At the rSCAN level, a 2D sheet of MoCrO6 (biaxial strain ε∥ = -1%) (remark: doubtful) shows a VBM depth below vacuum of 9.0 eV.